1. Cu2GeTe3(010) [Imm2]/BaAgP(10-12) [P6_3/mmc]: r²SCAN+rVV10 (remark: this method failed a lab check: work of separation) interface separation energy 1.08 J m⁻²
2. VB(111) [Cmcm]/BaI2(101) [Pnma]: r²SCAN+rVV10 (remark: this method failed a lab check: work of separation) interface separation energy 0.67 J m⁻²
3. film of ZnTe(110) [F-43m] on Si3Ge(112) [P-4m2] [diamond structure (110)]: r²SCAN+rVV10 with HSE06 band edges barrier height for holes going from ZnTe to Si3Ge -0.70 eV, barrier height for electrons going from Si3Ge to ZnTe 0.51 eV
4. TiC(100) [Fm-3m]/Cr2AlC(10-10) [P6_3/mmc]: r²SCAN+rVV10 interface separation energy 1.64 J m⁻², shortest distance across the interface 1.98 Å, ΔΦ (TiC relative to Cr2AlC) 0.18 eV
5. NaErS2(10-14) [R-3m]/HgCdTe2(100) [P-4m2] [zincblende (110)]: r²SCAN+rVV10 interface separation energy 0.29 J m⁻², shortest distance across the interface 2.67 Å, interface dipole potential step ΔV -0.25 eV
6. Ta2C(0001) [P-3m1]/Th(111) [Fm-3m]: r²SCAN+rVV10 interface separation energy 3.55 J m⁻², shortest distance across the interface 3.00 Å, ΔΦ (Ta2C relative to Th) 1.47 eV
7. a-HfO2 covered by largely disordered BaZr, with 4.5 O/nm² at the interface: DFT-r2SCAN (remark: a learned potential made the glass) vacuum work function of the separated metal slab 2.697 eV
8. TiAl(101) deposited on MgO(110): r²SCAN+rVV10 equilibrium interface separation deq 2.15 Å